Computed values

Compound & Symmetry & System & Functional & Remark & Result \\
\hline
Pt3PdBa2Sb4 & P-4m2 & - & r²SCAN & - & ε_1 at 633 nm -2.4; imaginary permittivity ε″ at 633 nm 9.2 \\
AgBaS5 & C2/c & - & r²SCAN+rVV10 & - & C_abs/V of a small sphere in water (400–700 nm) 6.1 μm²/μm³; C_abs/V of a small sphere in water (700–1350 nm) 11 μm²/μm³ \\
Zn2ZrMg & P4/mmm & - & r²SCAN & - & mean ε2 over 800–2500 nm (interband only, no Drude term) 18 \\
InCa3 & P63/mmc & - & r²SCAN & - & enthalpy of formation -0.32 eV atom⁻¹ \\
Ba6Sb3O2 & I4/mmm & - & r²SCAN+rVV10 & - & ε_1 at 633 nm 7.2; imaginary permittivity ε″ at 633 nm 1.6 \\
OsMoTa6 & I4/mmm & - & r²SCAN & - & N(E_F) including spin-orbit coupling 0.59 per eV per atom \\
ScFe2F9 & P-3m1 & - & r²SCAN+U & - & in-plane electron effective mass m*_ab 22 m_0 \\
Y2RhIrGa & Imm2 & - & r²SCAN & - & worst-axis ρ_0λ 34.1 ×10⁻¹⁶ Ω m² \\
PrCeNa2S4 & P2/m & - & HSE06 & 4f levels left out & computed smallest direct band-gap energy E_g,dir 2.82 eV \\
AgCu7 & C2/m & - & r²SCAN & - & ε_2^inter(3 eV) 6.5; ε_2^inter(5 eV) 6.4 \\
Mn5VSi2 & R-3m & - & r²SCAN & - & density of states at the Fermi level 0.43 per eV per atom \\
IrCrAlO6 & P42nm & recoil-free γ-ray resonance absorption by iridium-193 & r²SCAN & - & Ir IS vs. Ir metal 0.14 mm/s \\